DFT results

compound & system & method & distance between the H and F atoms that become bonded in the reaction [Å] & Mayer bond order of the new H–F bond made by the reaction \\
\hline
GaF$_{3}$···HCOOH precursor complex on the gas-phase protolysis pathway to Ga(HCOO)F$_{2}$ + HF & singlet & ωB97X-D3(BJ) & 1.50 & 0.17 \\